DFT results

At the HSE06 level, LiNbN₂ (Pnma) shows a calculated Eg of 1.89 eV.
At the r²SCAN level, WMo₂O₆ (P3̄1m) shows a maximum atomic magnetic moment μ_max of 0.80 Bohr magnetons, a Js of 0.00 T and a min(E_non-FM) − EFM of -32 meV per magnetic atom.
At the r2SCAN+rVV10 level, ZnIn₂P₂ (P6̄m2) shows a volume per atom of 27.1 Å³ per atom.
According to r²SCAN, EuAl₂ (Fd3̄m) has a volume per atom of 21.7 Å³ per atom.
At the r²SCAN level, LiScZrO₄ (Pca2₁) shows a volume per atom of 11.7 Å³ per atom.
According to PBE, B₂SO₆ (I4̄2d) has an E_form of -1.76 eV/atom.
At the r2SCAN+rVV10 level, PbMgP₂Se₆ (R3) shows a ρ of 4.89 g/cc, a ΔE vs. competing phases of 34 meV/atom and an E_coh of 3.36 eV/atom.
At the PBE level, vacancy-ordered double perovskite Cs2PdCl6 (Fm-3m) shows an E_form of -1.26 eV/atom.
At the r2SCAN+rVV10 level, CdVI4 (Cm) shows a calculated Eg of 1.56 eV.
At the HSE06 level, vacancy-ordered double perovskite K₂PtBr₆ shows a calculated smallest direct gap of 2.01 eV.
According to r²SCAN, LiVTe₂ (C2/m) has a maximum atomic magnetic moment μ_max of 2.14 Bohr magnetons, a Js of 0.25 T, an absolute DOS spin polarization at EF of 82 % and a min(E_non-FM) − EFM of 8 meV per magnetic atom.
According to r²SCAN, CoNiBe₂ (Fm3̄m) has a shear elastic modulus of 144 GPa and a Young's modulus E of 352 GPa.
According to r²SCAN, NbNiP (Pnma) has a shear elastic modulus of 105 GPa and a Young's modulus E of 273 GPa.
At the r2SCAN+U level, Cu₂Ni₂CoO₅ (C2/m) shows a volume per atom of 9.6 Å³ per atom.
According to r²SCAN, ordered Cs₀.₅Na₀.₅H (I4̄2d) has a net magnetization of 0.00 μ_B/atom.
According to r²SCAN, AcPuO₄ (R3̄m) has a B0 of 169 GPa.